DFT results

At the r2SCAN+rVV10 level, single Pb atom on freestanding 1H-phase MoS2 monolayer with both S atoms removed from each of two neighbouring columns (at its landing site) shows a Bader charge of Pb of 0.60 e, a Hirshfeld moment of Pb of 0.00 μB, a net spin moment of 0.0 μB, a shortest Pb-S distance of 2.95 Å and a shortest Pb-Mo distance of 2.99 Å.